Simulation summary

Within r2SCAN+D3(BJ), triclinic C3H3N7Se3 (#2) is found to have a formation energy per atom of 0.33 eV per atom.

Within HSE06+D3(BJ), rhombohedral Ag2Se3 (#166) is found to have a formation energy per atom of 0.12 eV per atom.